{"compound": "ordered Sr0.5Ca0.5TaNbO6", "space_group": "P-3", "method": "r2SCANh", "static dielectric constant": 17.9}
{"compound": "SrN2H6Te", "space_group": "Fddd", "method": "a learned potential, on a structure that the potential relaxed and DFT didn't", "volume by a learned potential, on a structure that it relaxed and DFT didn't [Å³ per atom]": 14.70, "formation energy by a learned potential, on a structure that it relaxed and DFT didn't [eV per atom]": -0.611, "energy above rivals by a learned potential, on a structure that it relaxed and DFT didn't [meV per atom]": 40}
{"compound": "Hf2O(SO4)3", "space_group": "R-3c", "method": "r2SCAN, of the electrons alone, at long wavelengths", "birefringence": 0.025, "refractive index": 1.703}
{"compound": "Na5Mn2AlF12", "space_group": "P-1", "method": "a learned potential, harmonic, on a structure that the potential relaxed and DFT didn't", "lowest optical phonon at Γ (negative if imaginary) by a learned potential [cm⁻¹]": 52, "highest phonon at Γ without the LO shift by a learned potential [cm⁻¹]": 648, "lowest phonon among the waves that double the cell (negative if imaginary) by a learned potential [cm⁻¹]": 33, "top of the phonon spectrum by a learned potential [cm⁻¹]": 682, "ratio of the lowest phonon gap's upper edge to its lower (1 if there is no gap) by a learned potential": 1.08, "zero-point energy by a learned potential [meV per atom]": 48.7}